Simulation summary

Ni2RuS4 [Imma] by r²SCAN => average Bader charge of Ni 0.64 e, average Bader charge of Ru 0.81 e, average Bader charge of S -0.52 e